Computed values

Calculations on Ni3Ru5Ge2Si2 in Pm with r2SCAN yield a D(E) averaged from about 0.4 eV below to about 0.4 eV above E_F of 0.729 states/eV per atom and an enthalpy of mixing ΔH_mix from the Pmn21 end members Ni4GeSi and Ru4GeSi of 18.98 meV atom⁻¹.
Calculations on a neutral oxygen vacancy (4-fold site) in Sr2RuNbO6 in I4/m (30-atom supercell) with PBEsol yield a D(E) averaged from about 0.4 eV below to about 0.4 eV above E_F of 0.311 states/eV per atom, a spin polarization near the Fermi level of -56.25 %, a net spin magnetic moment per cell of 2.981 μ_B and a maximum atom-resolved spin moment of 0.767 μ_B.
With PBEsol, we obtain for a neutral indium vacancy in Ag6InSn in P4/mmm (32-atom supercell) (remark: doubtful) a D(E) averaged from about 0.4 eV below to about 0.4 eV above E_F of 0.283 states/eV per atom.
With r2SCAN, we obtain for a neutral silicon vacancy (next to 4 Si) in Si4Ge3Sn in P3m1 (32-atom supercell) a D(E) averaged from about 0.4 eV below to about 0.4 eV above E_F of 0.176 states/eV per atom.